DFT results

According to DFT-r2SCAN, O interstitial in 3:1:2 (In:Ga:Zn) amorphous In-Ga-Zn oxide (EF = E_CBM, μ = ½E(O₂)) (remark: a learned potential made the glass; not checked against measurements, and a related check on crystals missed) has a standard deviation over sites of the formation energy (charge 0) of 0.23 eV and a standard deviation over sites of the formation energy (charge -2) of 0.27 eV.

According to HISS, the N_O defect in a-In-Zn-O (In/Zn = 1/5) (EF at the CBM, chemical potentials referenced to ½N₂ and ½O₂) (remark: a learned potential made the glass; not checked against measurements, and a related check on crystals missed) has a standard deviation over sites of the formation energy (charge +1) of 0.44 eV and a standard deviation over sites of the formation energy (charge -1) of 0.25 eV.